- BaBeHF3 (Pnma, No. 62): r²SCAN E_form -3.1 eV/atom
- Rh3Pt4As4P10 (P21/c): r²SCAN mean atomic volume 16 Å3/atom
- Pb2TaS2(0001) (P63/mmc, No. 194): vdW-DF3-opt2 work function 3.4 eV
- CeGd3O6 (Ia-3, No. 206): r²SCAN density ρ 7.27 g/cm³, E_hull (compound itself excluded from the hull) 0 meV per atom, cohesive energy per atom 7.01 eV/atom
- Ti3Os5Ge2 (R-3m, No. 166): r²SCAN magnetic moment 0.0 μB/atom
- Cu3Ge5P6 (I-43m, No. 217): r2SCAN+rVV10 density ρ 4.99 g/cm³, E_hull (compound itself excluded from the hull) 84 meV per atom, cohesive energy per atom 3.90 eV/atom
- LaPt3Se4 (Pm-3n, No. 223): LDA K0 121 GPa
- Y8SiTe7Br2(-121) (P-1, No. 2): r²SCAN adsorption energy of intact H2 (r²SCAN) -0.23 eV
- Sr5H2Si2O8 (P21/c, No. 14): HSE06 mean atomic volume 17 Å3/atom
- Al2TaS6 (P-31m), (20-21) surface: r2SCAN+D4 γ_surf 0.3 J/m^2
- Sc2NCl2 (R-3m, No. 166): r2SCAN+rVV10 density ρ 3.41 g/cm³, E_hull (compound itself excluded from the hull) -42 meV per atom, cohesive energy per atom 5.51 eV/atom, electronic density of states at the Fermi level N(EF) 0.28 per eV per atom
- Y3NTe3 (Pnma, No. 62): r2SCAN+rVV10 calculated minimum direct band gap 0.93 eV
- ThGe2 (Cmcm): r²SCAN magnetic moment 0.0 μB/atom
- (As4S5)(S8)3 (P1, No. 1): r2SCAN+rVV10 magnetic moment 0.0 μB/atom
- monoclinic thallium gallium diselenide, non-spin-polarized: r2SCAN+rVV10 E_form -0.7 eV/atom
- CoPdSi (F-43m, No. 216): PBEsol G-modulus 66 GPa, Young's modulus 177 GPa
- MgCuGa2 (Pnma, No. 62): r²SCAN G-modulus 34 GPa, Young's modulus 90 GPa
- MgCdS2(001) (P-4m2, No. 115): r²SCAN γ_surf 0.7 J/m^2
- CsZr2N3 (I4/mmm, No. 139): HSE06 calculated bandgap 1.9 eV
- YHf7S12 (C2/m, No. 12): r²SCAN density ρ 6.93 g/cm³, E_hull (compound itself excluded from the hull) 6 meV per atom, cohesive energy per atom 6.05 eV/atom, electronic density of states at the Fermi level N(EF) 0.41 per eV per atom
- RbSc2Ti3N6 (P63/mmc, No. 194): r²SCAN magnetic moment 0.0 μB/atom
- magnesium tantalate(0001) (P-31m, No. 162): r²SCAN (remark: may be polar) γ_surf 2.0 J/m^2
- NaLuO2 (R-3m): HSE06 calculated minimum direct band gap 5.59 eV
- Y6Mg23 (Fm-3m): r²SCAN density ρ 2.53 g/cm³, E_hull (compound itself excluded from the hull) 13 meV per atom, cohesive energy per atom 2.29 eV/atom, electronic density of states at the Fermi level N(EF) 0.58 per eV per atom